Q: What does HSE06 give for the (100) surface of Pd7AlGe2 (I4/mmm) (4.0 Å film)?
A: The computed band gap is 0.0 eV.

Q: What does PBEsol give for a (110)-oriented slab of Zn$_{2}$Ba$_{3}$Ge$_{4}$ (about 8 Å thick (on the ordered crystal's own axes))?
A: The computed band gap is 0.0 eV.